Computed values

CdZn3S3Se in R3m
functional: r²SCAN
average electron effective mass: 0.17 m₀

hexagonal GaS, ultrathin sheet, 4 layers
functional: DFT-LDA
average electron effective mass: 0.43 m₀

monoclinic Al1 Cu2 In1 O4 in C2/m
functional: WC
average electron effective mass: 0.47 m₀

Zn6Se2STe3 in P31m
functional: AM05
average electron effective mass: 0.10 m₀

monoclinic Ge2 S1 Se1 in P2$_{1}$/m, ultrathin sheet, 2 layers
functional: DFT-LDA
average electron effective mass: 0.23 m₀

orthorhombic Mg1 O5 Zn4 in Imm2
functional: r²SCAN
average electron effective mass: 0.23 m₀

rhombohedral Al1 In1 O3 in R3c
functional: GGA-PBE
average electron effective mass: 0.29 m₀

orthorhombic Li2 Nb1 O6 Ta1 in Amm2
functional: GGA-PBE
remark: doubtful
average electron effective mass: 2.79 m₀

orthorhombic Al1 As1 I1 Na1 in Fmmm
functional: DFT-LDA
average electron effective mass: 0.14 m₀

rhombohedral Al1 Ga1 In2 O6 in R3
functional: GGA-PBE
average electron effective mass: 0.22 m₀

monoclinic N4 Nb3 O4 Ta1 in Cm
functional: vdW-DF-cx
remark: doubtful
average electron effective mass: 1.50 m₀

rhombohedral S5 Se1 Sn3 in R3
functional: GGA-PBE
average electron effective mass: 0.37 m₀

tetragonal Br1 Cl3 Cs2 Li2 in P-4m2
functional: GGA-PBEsol
average electron effective mass: 0.39 m₀

tetragonal Ge2 Hf1 O8 Zr1 in I-4
functional: GGA-PBEsol
average electron effective mass: 0.77 m₀

rhombohedral Al1 Ga1 O6 Y2 in R3
functional: GGA-PBEsol
average electron effective mass: 0.58 m₀

rhombohedral Al2 Ga1 In1 O6 in R3
functional: r²SCAN
average electron effective mass: 0.33 m₀